DFT results

RuCp2 adsorbed on bare β-Si3N4(0001), coverage 0.67 per nm², intact
functional: HSE06-D3//r2SCAN+rVV10
remark: not checked against measurements; partly dissociated, with a bond stretched by over 18%; the surface is metastable, as it has a lower form
adsorbate binding energy Eb (more negative = stronger binding): -2.76 eV

Ti(N(CH3)2)4 adsorbed on Si-terminated C49-TiSi2(021) (axes a < c < b)
functional: r2SCAN+rVV10//rev-vdW-DF2
remark: the same calculation in rev-vdW-DF2 missed its lab check
adsorption energy ΔE_ads (exothermic negative): -2.06 eV
ΔEf [Ti(s), CH4(g), NH3(g), H2(g) reference]: 4.62 eV

O3 adsorbed on hydroxylated α-Al2O3(0001), with 15.3 bridging OH per nm², coverage 0.73 per nm², intact
functional: rev-vdW-DF2//r2SCAN+rVV10
remark: not checked against measurements; the gap nearly closes, so it's sensitive to the cell and method
adsorbate binding energy Eb (more negative = stronger binding): -0.43 eV

MoO2Cl2 on Si(100)-(2×1) where every dimer carries one NH2 on one atom and one H on the other, the NH2 always on the same side of the row, coverage 0.85 per nm², intact
functional: r2SCAN+rVV10
remark: not checked against measurements; at best metastable, as a reacted form is lower in r2SCAN+rVV10
adsorbate binding energy Eb (more negative = stronger binding): -1.23 eV

CF3 adsorbed on the clean Mo(110) surface, coverage 0.89 per nm², intact
functional: vdW-DF2
remark: the same calculation in r2SCAN+rVV10 missed its lab check
adsorbate binding energy Eb (more negative = stronger binding): -2.37 eV

Ru(chd)(CO)3 adsorbed on Ru(0001) precovered with 7.5 H per nm², 1.59 nm² cell, chd: 1,3-cyclohexadiene
functional: RPBE//rev-vdW-DF2
remark: the same calculation in rev-vdW-DF2 missed its lab check on clean surfaces
adsorption energy ΔE_ads (exothermic negative): -0.90 eV
change in E_ads with respect to the pristine surface (positive = less strongly bound): 0.30 eV

AlMe2Cl adsorbed on amorphous Si2N2O with 1.7 NH2, 3.4 OH and 3.4 NH per nm², coverage 0.85 per nm², intact
functional: HSE06-D3//r2SCAN+rVV10
remark: not checked against measurements; one small patch, and a learned potential made the glass; counts from the monomer, though the vapour can be largely dimers; the surface is metastable, as it has a lower form
adsorbate binding energy Eb (more negative = stronger binding): -1.70 eV

NO adsorbed on bare Cu(111), coverage 1.14 per nm², intact
functional: r2SCAN+rVV10
remark: this method missed its lab check
adsorbate binding energy Eb (more negative = stronger binding): -1.29 eV

aniline adsorbed on chlorinated rutile TiO2(110), with 2.6 terminal Cl and 2.6 bridging Cl per nm², coverage 0.87 per nm², intact
functional: HSE06-D3//r2SCAN+rVV10
remark: not checked against measurements; depends on the slab's thickness
adsorbate binding energy Eb (more negative = stronger binding): -1.88 eV

methanol adsorbed on clean In0.5Ga0.5As(110), coverage 0.69 per nm², intact
functional: HSE06-D3//r2SCAN+rVV10
remark: the same calculation in r2SCAN+rVV10 missed its lab check; the alloy is an ordered stand-in
adsorbate binding energy Eb (more negative = stronger binding): -1.00 eV

PH3 on α-cristobalite SiO2 (101) with 4.9 CH3 groups bonded to Si per square nanometre, coverage 0.61 per nm², intact
functional: HSE06-D3//r2SCAN+rVV10
remark: not checked against measurements
adsorbate binding energy Eb (more negative = stronger binding): -0.23 eV

AlCl3 adsorbate on a hydroxylated monoclinic HfO2(-111) surface with terminal and bridging OH coverages of 2.3 and 2.3 per nm², respectively, coverage 0.76 per nm², intact
functional: rev-vdW-DF2//r2SCAN+rVV10
remark: not checked against measurements; counts from the monomer, though the vapour can be largely dimers
adsorbate binding energy Eb (more negative = stronger binding): -2.95 eV

SiFI3 adsorbed on the Si-terminated (112) surface of tetragonal MoSi2
functional: optB88-vdW//rev-vdW-DF2
remark: the same calculation in rev-vdW-DF2 missed its lab check; an adsorbate has partly split
adsorption energy ΔE_ads (exothermic negative): -1.94 eV
reaction energy of formation from gaseous HF, SiH4, HI and H2: -5.21 eV

HF adsorbed on graphite(0001), coverage 0.77 per nm², intact
functional: RPBE-D3//r2SCAN+rVV10
remark: not checked against measurements
adsorbate binding energy Eb (more negative = stronger binding): -0.16 eV

SiMe4 adsorbed on hydroxylated rutile SnO2(110), with 4.7 terminal OH and 4.7 bridging OH per nm², coverage 0.78 per nm², intact
functional: RPBE-D3//r2SCAN+rVV10
remark: not checked against measurements; depends on the slab's thickness
adsorbate binding energy Eb (more negative = stronger binding): -0.41 eV

atomic Cl adsorbed on Si0.5Ge0.5(100)-(2×1), with one H on each dimer atom, coverage 0.82 per nm²
functional: RPBE-D3//r2SCAN+rVV10
remark: not checked against measurements; one random arrangement of the alloy; a bond of the surface opens
adsorbate binding energy Eb (more negative = stronger binding): -2.25 eV
adsorption energy using one-half the total energy of free Cl2 as the zero: -0.96 eV

CH3NC(CH3)NCH2 on Al/Rh-terminated RhAl(110)
functional: RPBE//rev-vdW-DF2
remark: the same calculation in rev-vdW-DF2 missed its lab check
adsorption energy ΔE_ads (exothermic negative): -1.14 eV
E_f [CH4(g)/NH3(g)/H2(g) reference]: 5.64 eV

AlMe3 adsorbed on a free monolayer of MoS2, coverage 0.72 per nm², intact
functional: RPA+rSE@PBEsol//r2SCAN+rVV10
remark: not checked against measurements; counts from the monomer, though the vapour can be largely dimers
adsorbate binding energy Eb (more negative = stronger binding): -0.55 eV

SiCl2 adsorbed on bare TiN(100), coverage 0.86 per nm², intact
functional: r2SCAN+rVV10 in VASP
remark: this method missed its lab check
adsorbate binding energy Eb (more negative = stronger binding): -2.62 eV

Al(C2H5)3 adsorbed on Al-terminated γ-TiAl(110)
functional: RPBE//rev-vdW-DF2
remark: the same calculation in rev-vdW-DF2 missed its lab check; some starts fell apart, so it may be short-lived
adsorption energy ΔE_ads (exothermic negative): 0.12 eV
formation energy E_f with respect to solid aluminum and gaseous CH4 and H2: 5.08 eV

CoCp2 adsorbed on fluorinated wurtzite ZnO(10-10), with 11.9 F per nm², coverage 0.75 per nm², intact
functional: r2SCAN+rVV10
remark: not checked against measurements; a self-trapped state could be lower; the gap nearly closes, so it's sensitive to the cell and method; the surface is metastable, as it has a lower form
adsorbate binding energy Eb (more negative = stronger binding): -1.92 eV

SiClI3 adsorbed on Si-terminated ZrSi2(021) (axes c < a < b)
functional: optB88-vdW//rev-vdW-DF2
remark: the same calculation in rev-vdW-DF2 missed its lab check; some starts fell apart, so it may be short-lived
adsorption energy ΔE_ads (exothermic negative): -0.94 eV
reaction energy of formation from gaseous HCl, SiH4, HI and H2: -3.77 eV

HI adsorbed on the Co(0001) surface
functional: r2SCAN+rVV10//rev-vdW-DF2
remark: the same calculation in rev-vdW-DF2 missed its lab check
adsorption energy ΔE_ads (exothermic negative): -0.70 eV

CH3CHNCH3 adsorbed on Si-terminated IrSi(011) (axes b < a < c)
functional: optB88-vdW//rev-vdW-DF2
remark: the same calculation in rev-vdW-DF2 missed its lab check
adsorption energy ΔE_ads (exothermic negative): -1.70 eV
E_f [CH4(g)/NH3(g)/H2(g) reference]: 1.71 eV